Simulation summary

Q: What does DFT (r2SCAN) give for a thin film exposing the (110) face of PbZrF6 (lead hexafluorozirconate) (~9 Å thick, outermost F replaced by Cl)?
A: The electron affinity (EA) is 3.47 eV.

Q: What does DFT (PBEsol) give for a thin film exposing the (001) face of Ni4Au2Si7 (~8 Å thick, outermost Ni replaced by Pd)?
A: The work function is 4.97 eV.

Task: estimate the PET-OMAD-S (machine-learned potential) result for boron-site sulfur (S_B) (next to 1 B and 2 C) in YB2C (Pbam) (substituted fraction x = 1/16).
Answer: substitutional energy 2.38 eV

Q: What does DFT (r2SCAN) give for the (11-20) surface plane of Hf2PdNi3Al2 (P3m1) (4.1 Å thin film)?
A: The mean nearest-neighbour distance is 2.450 Å, the film thickness measured between the outermost atomic centers is 2.381 Å and the minimum interatomic distance is 2.399 Å.

Q: What does DFT (r2SCAN) give for a neutral vacant chromium site (Va_Cr) in KCrSeTe (R3m) (28 atoms per supercell)?
A: The average outward relaxation of the first-neighbor shell around the defect is 0.168 Å and the maximum host-atom displacement Δr_max is 0.288 Å.

Q: What does PET-OMAD-S (machine-learned potential) give for indium-site cadmium (Cd_In) in Cu2In (Fd-3m) (substituted fraction x = 1/8)?
A: The substitutional energy is 0.04 eV.

Task: estimate the hybrid DFT (HSE06) result for the (110) surface plane of YMnAu4 (P4/mmm) (7.5 Å thin film).
Answer: work function 4.02 eV

Q: What does hybrid DFT (HSE06) give for Ba2ZnGa4Ge3 (P-4m2)?
A: The N(E) within ~0.4 eV of E_F is 0.234 states/eV per atom.

Q: What does DFT (PBEsol) give for arsenic-site tin (Sn_As) (site 1 of 5) in Ga3Al4P2As5 (R3m) (substituted fraction x = 1/15)?
A: The computed largest spacing between adjacent energy levels near the Fermi level is 0.398 eV and the computed E_gap (HOMO-LUMO) is 0.000 eV.

Q: What does PBEsol+DMFT give for the (100) surface plane of Pd2PtGe2 (Cmc2_1) (3.8 Å thin film)?
A: The highest long-lived on-site d-electron moment in the paramagnetic (PM) phase is 0.022 μ_B, the maximum equal-time d-shell moment is 0.710 μ_B and the effective mass enhancement is 1.013.

Task: estimate the HSEsol result for neutral antisite palladium on the rhodium sublattice (Pd_Rh) in LaRhPd2Al4 (R-3m) (32 atoms per supercell).
Answer: N(E) within ~0.4 eV of E_F 0.390 states/eV per atom

Q: What does DFT (r2SCAN) give for Ga substituting for Ti (site 1 of 3) in Li4Ti5O12 (C2/c) (1 in 10)?
A: The lattice constant a is 8.354 Å, the lattice constant b is 8.335 Å, the unit cell dimension c is 13.20 Å, the average bond length at the dopant site (6 nearest neighbors) is 1.991 Å and the volumetric strain based on volume per atom is 0.218 %.

Task: estimate the DFT (PBEsol) result for a sheet of VPO5.
Answer: ionization potential 7.70 eV

Task: estimate the DFT (r2SCAN) result for a neutral vacant magnesium site (Va_Mg) (site 2 of 3) in SrMg5 (P4/mmm) (54 atoms per supercell).
Answer: N(E) within ~0.4 eV of E_F 0.471 states/eV per atom

Q: What does SevenNet-l3i5+D3(BJ) (machine-learned potential) give for ordered Cd0.875Hg0.125O (Cmmm)?
A: The formation energy from the elements is -0.98 eV atom⁻¹.

Q: What does hybrid DFT (HSE06) give for Zr substituting for Cu in TiCu2Al (Fm-3m) (1 in 16)?
A: The N(E) within ~0.4 eV of E_F is 0.388 states/eV per atom.

Q: What does DFT (r2SCAN) give for neutral antisite calcium on the zinc sublattice (Ca_Zn) (7-fold site) in Ca2Zn6Si3 (P31m) (33-atom cell, chemical potentials of the pure elements)?
A: The formation enthalpy is 0.89 eV.

Q: What does DFT (r2SCAN) give for neutral antisite vanadium on the titanium sublattice in TiV7 (R-3m) (32 atoms per supercell)?
A: The average outward relaxation of the first-neighbor shell around the defect is -0.035 Å and the maximum host-atom displacement Δr_max is 0.080 Å.

Q: What does mBEEF give for the (110) surface plane of TiCoNiCu (P4mm) (4.2 Å thin film)?
A: The N(E) within ~0.2 eV of E_F is 0.662 states/eV per atom and the spin polarisation near the Fermi level is -19.26 %.

Q: What does hybrid DFT (HSE06) give for calcium-site scandium (Sc_Ca) in ordered Ba0.5Sr0.25Ca0.25 (F-43m) (substituted fraction x = 1/8)?
A: The N(E) within ~0.4 eV of E_F is 1.205 states/eV per atom.

Task: estimate the PBEsol+D3(BJ) result for the (0001) surface plane of Te (tellurium) (P3_121) (9.9 Å thin film) (remark: doubtful: it includes the strain energy of another functional's geometry).
Answer: E_surf 0.58 J m-2

Task: estimate the rev-vdW-DF2 result for tantalum-site zirconium (Zr_Ta) in TaTi3Si2Ge2 (Pmm2) (substituted fraction x = 1/4).
Answer: N(E) within ~0.4 eV of E_F 0.578 states/eV per atom

Q: What does r²SCAN+D3(BJ) give for TiMoS2Se2 (P3m1)?
A: The N(E) within ~0.4 eV of E_F is 0.265 states/eV per atom.

Q: What does hybrid DFT (HSE06) give for HfZrPd12In2 (I4/mmm)?
A: The N(E) within ~0.4 eV of E_F is 0.197 states/eV per atom and the enthalpy of mixing ΔH_mix from the P4/mmm end members HfPd6In and ZrPd6In is -0.084 meV per atom.